Simulation summary

With DFT (LDA), we obtain for Al incorporated on the Ge sublattice in A15 Mo3Ge (25% Al-doped) a density of states within about 0.4 eV of the Fermi energy of 0.510 states/eV per atom.